Computed values

- Zr₃CN₂ (P3̄m1), -1.5% (112̄0) biaxial strain: DFT-PBEsol strain perpendicular to the (112̄0) plane 0.972 %